Formula; System; Functional; Remark; Result
an Al dangling bond (backed by three N) with added NH2 near the interface of Si3N4 on the polar faces of Al0.25Ga0.75N; 0.7 Å into the Al0.25Ga0.75N from interface 1, the metal face, (0001), of Al0.25Ga0.75N against Si3N4; DFT (r2SCAN); "one site in one model; the site was built around H, so may be tight; a lower structure may be missing; its depth differs with its charge; not checked against measurements"; "binding energy (positive if bound) relative to a free NH2 radical (charge 0 before and after) 3.59 eV; binding energy (positive if bound) relative to a free NH2 radical (Fermi level at the VBM of Al0.25Ga0.75N) 1.07 eV; binding energy (positive if bound) relative to a free NH2 radical (Fermi level at mid-gap of Al0.25Ga0.75N) 2.52 eV; binding energy (positive if bound) relative to a free NH2 radical (Fermi level at the CBM of Al0.25Ga0.75N) 3.59 eV"
a Ga dangling bond (backed by two As and one O) with added NH2 near the interface of Al2O3 on cation-terminated In0.5Ga0.5As(001); 0.3 Å into the In0.5Ga0.5As from interface 2, the lower cation-terminated (001) face of In0.5Ga0.5As against Al2O3; DFT (r2SCAN); "one site in one model; the site was built around H, so may be tight; a lower structure may be missing; the passivant also bonds to other atoms; not checked against measurements"; "binding energy (positive if bound) relative to a free NH2 radical (charge 0 before and after) 3.42 eV; binding energy (positive if bound) relative to a free NH2 radical (Fermi level at the VBM of In0.5Ga0.5As) 2.55 eV; binding energy (positive if bound) relative to a free NH2 radical (Fermi level at mid-gap of In0.5Ga0.5As) 2.65 eV; binding energy (positive if bound) relative to a free NH2 radical (Fermi level at the CBM of In0.5Ga0.5As) 2.75 eV"
Ga dangling bond (backed by three N) with added NH2 near the interface of Al2O3 on Al0.25Ga0.75N(0001); 0.8 Å deep in Al0.25Ga0.75N, interface 1, Ga-face (0001) Al0.25Ga0.75N/Al2O3; hybrid DFT (HSE06); "one site in one model; the site was built around H, so may be tight; a lower structure may be missing; the passivant also bonds to other atoms; its depth differs with its charge; not checked against measurements"; "binding energy (positive if bound) relative to a free NH2 radical (charge 0 before and after) 3.13 eV; binding energy (positive if bound) relative to a free NH2 radical (Fermi level at the VBM of Al0.25Ga0.75N) 1.56 eV; binding energy (positive if bound) relative to a free NH2 radical (Fermi level at mid-gap of Al0.25Ga0.75N) 1.99 eV; binding energy (positive if bound) relative to a free NH2 radical (Fermi level at the CBM of Al0.25Ga0.75N) 2.83 eV"
Si dangling bond (backed by three O) with added NH2 near the interface of SiO2 on Si(110); a-SiO2 side of interface 2, d = 4.3 Å; DFT (r2SCAN); "one site in one model; the site was built around H, so may be tight; a lower structure may be missing; not checked against measurements"; "binding energy (positive if bound) relative to a free NH2 radical (charge 0 before and after) 4.95 eV; binding energy (positive if bound) relative to a free NH2 radical (Fermi level at the VBM of Si) 4.41 eV; binding energy (positive if bound) relative to a free NH2 radical (Fermi level at mid-gap of Si) 4.79 eV; binding energy (positive if bound) relative to a free NH2 radical (Fermi level at the CBM of Si) 4.95 eV"